C₂Mg₃N₆V₆ (P3̄1m) / DFT (PBEsol) / mean linear thermal expansion at 300 K in the full quasi-harmonic approximation by PBEsol: 7.9 10⁻⁶/K / share of the other modes' expansion at 300 K that stiffening modes cancel, by PBEsol: 0.0 %
Pa₅Sb₃Sn (P6₃/mcm) / DFT (PBEsol) / mean linear thermal expansion at 300 K in the full quasi-harmonic approximation by PBEsol: 9.1 10⁻⁶/K / share of the other modes' expansion at 300 K that stiffening modes cancel, by PBEsol: 0.0 % / mismatch with 8 × 10⁻⁶/K of the mean linear thermal expansion from 300 to 1000 K by PBEsol: 1.5 10⁻⁶/K
BaP₄Pd₂ (I4/mmm) / DFT (PBEsol) / mean linear thermal expansion at 300 K in the full quasi-harmonic approximation by PBEsol: 11.3 10⁻⁶/K / share of the other modes' expansion at 300 K that stiffening modes cancel, by PBEsol: 1 % / mismatch with 21 × 10⁻⁶/K of the mean linear thermal expansion at 300 K by PBEsol: 10.4 10⁻⁶/K
Hf5CuSb3 (P63/mcm) / DFT (PBEsol) / mean linear thermal expansion at 300 K in the full quasi-harmonic approximation by PBEsol: 10.2 10⁻⁶/K / share of the other modes' expansion at 300 K that stiffening modes cancel, by PBEsol: 0.0 % / mismatch with 8 × 10⁻⁶/K of the mean linear thermal expansion from 300 to 1000 K by PBEsol: 2.1 10⁻⁶/K